DFT (r2SCAN) run on Cs2IrOCl5 (Cmcm), F substituting for O, 1 in 4 finished: net spin moment of the cell = 7 μB, largest spin moment on one atom = 0.847 μB
HISS run on Cu2MnGeSe4 (I-42m), neutral Li interstitial, 32-atom cell finished: net spin moment of the cell = 19.48 μB, largest spin moment on one atom = 4.543 μB